Simulation summary

Q: What does r2SCAN+rVV10 give for the yttrium actinium indium telluride Y2AcIn3Te6 in C2/m?
A: The Y 4d orbital occupancy per atom is 1.8, the In 5s orbital occupancy per atom is 1.9, the occupied In 5s band center relative to the valence band maximum is -4.15 eV, the In 5p orbital occupancy per atom is 1.1, the Ac 6d orbital occupancy per atom is 1.9 and the Ac 5f orbital occupancy per atom is 0.4.

Task: estimate the r2SCAN+U result for Mg2CrF6 in P42/mnm.
Answer: Cr 3d orbital occupancy per atom 4.3, occupied Cr 3d band center relative to the valence band maximum -1.92 eV, F 2p orbital occupancy per atom 5.8 and occupied F 2p band center relative to the valence band maximum -6.57 eV

Task: estimate the r²SCAN result for Ba2CaAu3Sn4 intermetallic in P-4m2.
Answer: Ba 5p orbital occupancy per atom 6.0, band center ε_5p − E_F of occupied Ba states -13.66 eV, Au 5d orbital occupancy per atom 9.7, band center ε_5d − E_F of occupied Au states -4.60 eV, Sn 5s orbital occupancy per atom 1.7 and band center ε_5s − E_F of occupied Sn states -7.00 eV

Task: estimate the r²SCAN result for VNiGa2 intermetallic in P4/mmm.
Answer: V 3d orbital occupancy per atom 4.0, band center ε_3d − E_F of occupied V states -1.87 eV, Ni 3d orbital occupancy per atom 8.9, band center ε_3d − E_F of occupied Ni states -2.15 eV, Ga 4s orbital occupancy per atom 1.0 and band center ε_4s − E_F of occupied Ga states -7.66 eV

Q: What does r2SCAN+rVV10 give for the thallium yttrium telluride Tl9YTe6 in I4/m?
A: The Te 5p orbital occupancy per atom is 4.4 and the occupied Te 5p band center relative to the valence band maximum is -1.98 eV.

Q: What does r²SCAN give for Bi2O2(SO4) in C2/c?
A: The O 2p orbital occupancy per atom is 4.9 and the occupied O 2p band center relative to the valence band maximum is -3.21 eV.

Q: What does r²SCAN give for the scandium zirconium tantalum oxide ScZrTaO6 in P42nm?
A: The O 2p orbital occupancy per atom is 4.9 and the occupied O 2p band center relative to the valence band maximum is -2.44 eV.

Task: estimate the r2SCAN+rVV10 result for SrZn3As3 in P63/m.
Answer: Zn 3d orbital occupancy per atom 10, band center ε_3d − E_F of occupied Zn states -7.00 eV, As 4s orbital occupancy per atom 1.8, band center ε_4s − E_F of occupied As states -10.61 eV, As 4p orbital occupancy per atom 4.6 and band center ε_4p − E_F of occupied As states -2.30 eV

Q: What does r²SCAN give for K2Pd(SCN)4 in P21/c?
A: The N 2p orbital occupancy per atom is 3.6, the occupied N 2p band center relative to the valence band maximum is -3.40 eV, the S 3p orbital occupancy per atom is 4.2 and the occupied S 3p band center relative to the valence band maximum is -2.82 eV.

Task: estimate the r²SCAN result for BiVO4 in C2.
Answer: Bi 6s orbital occupancy per atom 1.7, occupied Bi 6s band center relative to the valence band maximum -7.51 eV, Bi 6p orbital occupancy per atom 1.2, occupied Bi 6p band center relative to the valence band maximum -3.26 eV, V 3d orbital occupancy per atom 2.9 and occupied V 3d band center relative to the valence band maximum -2.94 eV

Task: estimate the r²SCAN result for NiAuGa intermetallic in Cmcm.
Answer: Ga 4p orbital occupancy per atom 2.4 and band center ε_4p − E_F of occupied Ga states -4.30 eV

Q: What does r2SCAN+rVV10 give for C10H10Cl2N2Pd in C2/c?
A: The C 2p orbital occupancy per atom is 2.9, the occupied C 2p band center relative to the valence band maximum is -5.14 eV, the Cl 3p orbital occupancy per atom is 5.6 and the occupied Cl 3p band center relative to the valence band maximum is -1.69 eV.

Q: What does r²SCAN give for IrAgZn4 intermetallic in C2/m?
A: The Ir 5d orbital occupancy per atom is 8.6, the band center ε_5d − E_F of occupied Ir states is -2.58 eV, the Ag 4d orbital occupancy per atom is 9.9, the band center ε_4d − E_F of occupied Ag states is -5.56 eV, the Zn 3d orbital occupancy per atom is 10 and the band center ε_3d − E_F of occupied Zn states is -7.69 eV.

Q: What does r2SCAN+rVV10 give for Ba4AsI5 in C2/m?
A: The Ba 5p orbital occupancy per atom is 6.0, the occupied Ba 5p band center relative to the valence band maximum is -13.15 eV, the As 4s orbital occupancy per atom is 1.8, the occupied As 4s band center relative to the valence band maximum is -8.25 eV, the As 4p orbital occupancy per atom is 5.0 and the occupied As 4p band center relative to the valence band maximum is -0.27 eV.

Q: What does r2SCAN+rVV10 give for Tl2InPaSe4 in P2/m?
A: The Tl 6s orbital occupancy per atom is 1.9, the band center ε_6s − E_F of occupied Tl states is -5.46 eV, the Tl 6p orbital occupancy per atom is 0.9, the In 5s orbital occupancy per atom is 1.5, the band center ε_5s − E_F of occupied In states is -3.95 eV and the In 5p orbital occupancy per atom is 1.3.

Task: estimate the r²SCAN result for Sr3Ag2O5 in Immm.
Answer: Ag 4d orbital occupancy per atom 9.4, band center ε_4d − E_F of occupied Ag states -4.64 eV, O 2p orbital occupancy per atom 5.2 and band center ε_2p − E_F of occupied O states -2.85 eV